With DFT-HSE06, we obtain for cubic Hf-Ti-Mo-Ni compound HfTiMoNi (#216) a theoretical energy gap of 0.0 eV.

Calculations on IrRh4 (R-3m) with PET-OMAD-S (machine-learned potential) yield a formation energy from the elements of 0.0 eV per atom.

Calculations on rhombohedral Sb$_2$STe$_2$ (#166) with r²SCAN+D3(BJ) (remark: doubtful: the gap is so narrow that the bands may be inverted) yield a reciprocal of the direction-averaged inverse hole effective mass of 0.104 mₑ.

Calculations on tellurium incorporated on the silicon sublattice (Te$_{Si}$) in FeSi-type RuSi (#198) (1 in 16) with DFT-HSE06 (remark: doubtful: it includes the strain energy of another functional's geometry) yield a ΔE$_{sub}$ of 3.7 eV.

Calculations on monoclinic Zn$_3$AsCl$_3$ (#6) with DD-r²SCANH yield a theoretical widest gap in the density of states around E$_F$ of 2.981 eV and a theoretical occupied-unoccupied gap of 2.981 eV.

With DFT-r2SCAN, we obtain for the (010) surface of YSc5P6 (C2/m) (11.3 Å film) a specific surface energy of 1.7 J/m2.

Calculations on a neutral missing lead atom (v$_{Pb}$) in orthorhombic Cs-Mg-Pb compound Cs$_2$MgPb (#63) (32-atom cell, from the pure elements) with PET-OMat-S (machine-learned potential) yield an E$_f$ of 1.4 eV.

With DFT-PBEsol, we obtain for a neutral missing germanium atom (v$_{Ge}$) in hexagonal Ti$_3$GeN$_2$ (#194) (48-atom cell, from the pure elements) an E$_f$ of 2.1 eV.

With DFT-r2SCAN, we obtain for phosphorus incorporated on the oxygen sublattice (P$_{O}$) in cubic double perovskite TaGaSr$_2$O$_6$ (1 in 18) (remark: doubtful: the cell's symmetry or starting geometry may have kept it from a lower structure) a ΔE$_{sub}$ of 7.6 eV.

Calculations on Cd substituting for Sc in ScBi2InO6 (R3) (14.3% Cd) with DFT-r2SCAN yield a total spin moment m$_s$ of the cell of 0.976 μ_B and a maximum spin magnetic moment on a single atom of 0.061 μ_B.

With DFT-r2SCAN, we obtain for monoclinic GaAlCu$_2$SeTe$_3$ (#8) a volume of 26 Å³ per atom.

Calculations on rutile VO$_2$ (101) (9.5 Å film) with DFT-HSE06 (remark: doubtful) yield an electron affinity χ of 5.0 eV.